| Formula | Case | Functional | Remark | Substitution energy [eV] |
|---|---|---|---|---|
| cobalt selenide (CoSe) | Se-site S in a sheet, substituted fraction x = 1/18 | r²SCAN+SOC | doubtful: it includes the strain energy of another functional's geometry | -0.53 |